Computed values

* BaSrZrS4 (P2_1/m, #11): DFT (r2SCAN) volume 29.5 Å³ per atom
* Ag5Al (Cmmm, #65): hybrid DFT (HSE06) volume 17.2 Å³ per atom